Simulation summary

crystal & space group & case & method & remark & surface energy σ [J/m²] \\
\hline
(110) Heusler AlAu$_2$Mn surface & - & t$_{film}$ = 6.8 Å & RPBE & doubtful: it includes the strain energy of another functional's geometry & 0.76 \\
(001) trirutile-type Ta$_2$MgO$_6$ surface & - & t$_{film}$ = 18.4 Å & LDA & doubtful: it includes the strain energy of another functional's geometry & 2.58 \\
(100) tetragonal In$_4$AgNi surface & I422 & t$_{film}$ = 10.2 Å & SevenNet-0 (machine-learned potential) & - & 0.40 \\
(11$\bar{2}$0) ilmenite-type TiZnO$_3$ surface & - & t$_{film}$ = 5.1 Å & GGA-PBEsol & - & 1.07 \\
(100) tetragonal Pt$_2$Si surface & - & t$_{film}$ = 9.8 Å & GGA-PBE & doubtful: it includes the strain energy of another functional's geometry & 1.47 \\
(110) L10 CuNi surface & - & t$_{film}$ = 10.5 Å & EAM (force field) & - & 2.67 \\
(001) monoclinic Ni$_3$Se$_4$ surface & - & t$_{film}$ = 5.3 Å & GGA-PBE & doubtful: it includes the strain energy of another functional's geometry & 0.67 \\
(11$\bar{2}$0) rhombohedral ordered ZnS$_{0.6}$Se$_{0.4}$ surface & R3m & t$_{film}$ = 7.6 Å & PET-MAD-S 1.6 (machine-learned potential) & - & 0.45 \\